Computed values

DFT (PBE) gives NaFeO2 (C2/m) (+0.5% biaxial strain in the (100) plane) a lattice parameter a of 5.361 Å, a lattice parameter b of 3.028 Å, a c of 5.692 Å, a mass per unit volume of 4.210 g/cc, an average nearest-neighbor distance of 2.134 Å and a shortest Na nearest-neighbour distance of 2.390 Å. When unstrained NaFeO2 (phase not stated) is measured, the density is 4.05 g/cm³.
DFT (PBE) gives Ga2AsSb (Pmm2) (+2.4% biaxial strain in the (100) plane) a lattice parameter a of 4.188 Å, a lattice parameter b of 13.06 Å, a c of 6.094 Å, a mass per unit volume of 5.022 g/cc, an average nearest-neighbor distance of 2.586 Å and a shortest As nearest-neighbour distance of 2.545 Å.
DFT (PBEsol) gives WTi4C5 (R-3m) a lattice parameter a of 3.038 Å, a c of 37.39 Å, a mass per unit volume of 7.256 g/cc, an average nearest-neighbor distance of 2.146 Å, a shortest W nearest-neighbour distance of 2.157 Å and a longest W bond length in the first coordination shell of 2.157 Å.
DFT (PBE) gives RuCo4Si10 (Immm) (+0.75% biaxial strain in the (001) plane) a lattice parameter a of 3.835 Å, a lattice parameter b of 5.543 Å, a c of 18.88 Å, a mass per unit volume of 5.112 g/cc, an average nearest-neighbor distance of 2.333 Å and a shortest Co nearest-neighbour distance of 2.322 Å.